monolayer HfS2 on a polar monolayer of CuGaP2Se6, √3×√3 on 1×1 cells, rotated by 30°, the polar layer strained to fit, the polar layer's dipole towards HfS2, which lies on its side with the Cu by HSE06 on r²SCAN+rVV10 geometries (remark: not checked against measurements) -> energy of the HfS2 valence-band top with respect to the polar layer's valence-band top -1.000 eV, top of the HfS2 valence band referred to the vacuum level under the polar layer -7.326 eV, CB offset of HfS2 measured from the polar layer's CB edge -0.859 eV, vacuum-aligned CBM of HfS2 (vacuum reference below the polar layer) -5.230 eV
single ZrS2 sheet placed on a single polar sheet of CuBiP2S6, √3×√3 on 1×1 cells, rotated by 30°, the polar layer strained to fit, the polar layer's dipole towards ZrS2, which lies on its side with the Cu by HSE06 on r²SCAN+rVV10 geometries (remark: not checked against measurements) -> energy of the ZrS2 valence-band top with respect to the polar layer's valence-band top -0.644 eV, top of the ZrS2 valence band referred to the vacuum level under the polar layer -7.486 eV, vacuum-aligned CBM of ZrS2 (vacuum reference below the polar layer) -5.460 eV